DFT-r2SCAN run on Ni₂Pd₃ intermetallic in I4/mmm finished: formation energy per atom = 0.01 eV atom⁻¹
DFT-r2SCAN run on La₂Si₂As₂P₃H(101) slab in P2₁ finished: γ_surf = 0.67 J/m2
G₀W₀@r2SCAN (with r2SCAN's spin-orbit coupling added) run on Zn5Te4Se in P3m1 finished: computed minimum direct band gap (G0W0+SOC) = 1.50 eV, computed direct QP gap minus fundamental QP gap (G_0W_0, SOC included) = 0.00 eV
DFT-r2SCAN run on Mg₂Si₅N₈(11-1) slab in Cc (remark: may be polar) finished: γ_surf = 2.40 J/m2
r2SCAN+rVV10 run on TeSe₅(10-2) slab in P1 finished: γ_surf = 0.24 J/m2
r2SCAN+U run on lithium manganese fluoride LiMnF₃ in R-3 finished: maximum local moment m_max = 4.21 μ_B, saturation magnetisation μ_0M_s = 0.00 T, E(lowest non-FM order) − E(FM) = -2 meV per magnetic atom
DFT-r2SCAN run on Mn4BeB3 in Imm2 finished: maximum local moment m_max = 2.51 μ_B, saturation magnetisation μ_0M_s = 1.51 T, magnitude of the spin polarization at the Fermi level = 10 %, E(lowest non-FM order) − E(FM) = 5 meV per magnetic atom
Boltzmann equation in the hybrid HSE06 run on NiCr2O7 in P21, temperature: 300 (remark: without scattering by spins) finished: average κ_L at 300 K (HSE06, BTE) = 1.38 W/m·K, lattice thermal conductivity along the least conductive direction at 300 K (BTE, HSE06) = 1.13 W/m·K, ratio of maximum to minimum directional lattice thermal conductivity at 300 K from the Boltzmann transport equation with HSE06 = 1.51
DFT-HSE06 run on CuHg2AlTe4 in P2221 finished: cell volume per atom = 31.3 Å3/atom
DFT-r2SCAN run on trigonal trimagnesium diantimonide finished: mass per unit volume = 4.02 g/cm3, formation energy with respect to competing phases = 23 meV atom⁻¹, cohesive energy = 2.54 eV atom⁻¹; vs expt.: density = 4 g/cm³ (hexagonal)
Boltzmann equation in PET-MAD, on a structure that the potential relaxed and DFT didn't run on Ga5Sb4P in I-4, temperature: 300 finished: directionally averaged lattice contribution to the thermal conductivity at 300 K (MLFF + BTE) = 18.83 W/m·K, MLIP-BTE lattice thermal conductivity κ_L in the best-conducting direction at 300 K = 19.11 W/m·K, Boltzmann-transport lattice thermal conductivity κ_l along the poorest-conducting direction at 300 K from a machine-learned force field = 18.28 W/m·K, ratio of largest to smallest principal lattice thermal conductivity at 300 K from the phonon Boltzmann equation with a machine-learnt potential = 1.05, isotopically pure mean κ_L at 300 K (MLIP, BTE) = 19.12 W/m·K, mode-averaged relative phonon linewidth ⟨Γ/ω⟩ (MLFF + BTE, 300 K) = 0.47 %
DFT-HSE06 run on CsAgCuTaTe₄ in Ama2 finished: computed bandgap energy = 1.92 eV
DFT-r2SCAN run on sodium barium bromide NaBaBr₃ in Pnma finished: mass per unit volume = 4.11 g/cm3, formation energy with respect to competing phases = 18 meV atom⁻¹
DFT-r2SCAN run on tetragonal Cr₅Si₃ finished: net spin moment = 0.00 Bohr magnetons per atom
DD-RSH-CAM with spin-orbit coupling run on indium aluminum antimonide InAl₄Sb₅ in I-4 finished: computed bandgap energy = 1.55 eV
r2SCAN+rVV10 run on InGeF6 in R-3 finished: a-axis plasma frequency = 0.80 eV, ω_p,b = 0.80 eV, ω_p,c = 0.88 eV, free-carrier plasma frequency along the direction where it is highest = 0.88 eV
r2SCAN+U run on GaCr(BO₃)₂ in R-3 finished: cell volume per atom = 8.6 Å3/atom
perturbation theory (r2SCAN) run on lutetium molybdenum oxide Lu₂Mo₄O₁₅ in P2₁/c finished: ion-clamped dielectric constant passed to AMSET = 3.5
DFT-r2SCAN run on potassium platinum germanide K₂Pt₂Ge in P-3m1 finished: cell volume per atom = 34.0 Å3/atom
DFT-r2SCAN run on tantalum niobium nitride TaNb₃N₄ in P-6m2 finished: cell volume per atom = 10.8 Å3/atom
DFT-r2SCAN run on yttrium silicide Y₅Si₃ in P6₃/mcm finished: net spin moment = 0.00 Bohr magnetons per atom
DFT-r2SCAN run on magnesium zinc sulfide MgZnS₂ in R3m finished: cell volume per atom = 21.1 Å3/atom
DFT-r2SCAN run on ZnB₃As₃Se in R3m finished: mass per unit volume = 5.25 g/cm3, formation energy with respect to competing phases = 365 meV atom⁻¹, cohesive energy = 3.84 eV atom⁻¹
DFT-r2SCAN run on tantalum ruthenium carbide Ta₄Ru₂C in Fd-3m finished: orientationally averaged coefficient of linear thermal expansion α_L at 300 K from fully quasiharmonic r²SCAN calculations = 5.7 10⁻⁶/K, fraction of the positive contribution to thermal expansion canceled by modes with negative Grüneisen parameters at 300 K (r2SCAN) = 0.00 %, thermal mismatch stress per kelvin on silicon (r2SCAN thermal expansion) = 1.21 MPa/K
DFT-r2SCAN run on lanthanum niobium tungsten oxide La₄Nb₄W₅O₂₇ in P4/mmm finished: mass per unit volume = 6.92 g/cm3, formation energy with respect to competing phases = 65 meV atom⁻¹, cohesive energy = 6.81 eV atom⁻¹, total DOS at the Fermi energy = 0.18 per eV per atom
r2SCAN+rVV10 run on lutetium copper antimonide Lu₃Cu₃Sb₄ in I-43d finished: cell volume per atom = 20.8 Å3/atom
DFT-PBEsol run on copper germanide Cu₇Ge₂ in P-62m finished: modulus of rigidity (G) = 42 GPa, modulus of elasticity = 116 GPa
DFT-r2SCAN run on PaCuGe in P63/mmc finished: bulk modulus B = 135 GPa
DFT-r2SCAN run on SiS₂ (silicon(IV) sulfide) in I-43m finished: bulk modulus B = 23 GPa
r2SCAN+U run on calcium vanadium oxide CaV₂O₄ in P2₁ finished: modulus of rigidity (G) = 59 GPa, modulus of elasticity = 152 GPa
DFT-r2SCAN run on LuYCo₄ intermetallic in Immm, (112) face finished: γ_surf = 1.60 J/m2
r2SCAN+rVV10 run on potassium barium bismuth oxide K₃BaBi₄O₁₂ in Im-3m finished: smallest principal plasma frequency ħω_p = 3.16 eV, principal plasma energy ratio ħω_p,mid/ħω_p,max = 1, integrated solar absorptance A_sol of an optically flat surface = 73 %, visible light transmittance of a film 200 nm thick = 9 %, plasmonic quality factor −ε_1/ε_2 at 555 nm = 0.00, optical reflectivity at a wavelength of 555 nm = 11 %